Calculated properties

| Crystal | Symmetry | System | Method | Result |
|---|---|---|---|---|
| SeTeTi | P3m1, no. 156 | in the MnSeTe lattice | LDA | mean density of states in a window of roughly ±0.2 eV centred on E$_F$ 0.455 states/eV per atom; Fermi velocity averaged over the Fermi surface 2.507 10⁵ m/s |
| BaVNiAs2 | I-4m2 | - | PBEsol+SOC | mean density of states in a window of roughly ±0.2 eV centred on E$_F$ 0.498 states/eV per atom; largest single-site spin moment (m$_{max}$) 1.159 μB; largest orbital moment magnitude on any atom 0.013 μB |
| CoGeZr$_2$ | P2$_1$/m, no. 11 | - | MS0 | mean density of states in a window of roughly ±0.2 eV centred on E$_F$ 0.902 states/eV per atom |
| gallium | Cmcm, no. 63 | at 12 GPa | LDA | mean density of states in a window of roughly ±0.2 eV centred on E$_F$ 0.316 states/eV per atom |
| V3Mo3Sn2 | R32 | on the lattice of V3Mo3Ge2 | HSE | mean density of states in a window of roughly ±0.2 eV centred on E$_F$ 0.304 states/eV per atom |
| NbW2Si6 | C222 | - | HSE12s | mean density of states in a window of roughly ±0.2 eV centred on E$_F$ 0.199 states/eV per atom |
| Al$_2$LaPt$_2$ | I4/mmm, no. 139 | - | r²SCAN+SOC | mean density of states in a window of roughly ±0.2 eV centred on E$_F$ 0.617 states/eV per atom |
| AuInTe$_4$ | C2/m, no. 12 | - | HSEsol+SOC | mean density of states in a window of roughly ±0.2 eV centred on E$_F$ 0.361 states/eV per atom |
| P$_2$SiTi | Pm, no. 6 | - | rVV10 | mean density of states in a window of roughly ±0.2 eV centred on E$_F$ 0.070 states/eV per atom |
| Mo$_3$Ti$_5$ | P4/mmm, no. 123 | - | r²SCAN-L | mean density of states in a window of roughly ±0.2 eV centred on E$_F$ 1.632 states/eV per atom |
| AuTa | P4/nmm, no. 129 | - | AM05 | mean density of states in a window of roughly ±0.2 eV centred on E$_F$ 1.021 states/eV per atom; Fermi velocity averaged over the Fermi surface 2.870 10⁵ m/s |
| Ge2Si3C3 | P3m1 | +3% shear strain between [11-20] and [1-100] | GGA-PBEsol | mean density of states in a window of roughly ±0.2 eV centred on E$_F$ 0.254 states/eV per atom; elastic strain energy 4.148 meV/atom; shear stress 3.032 GPa |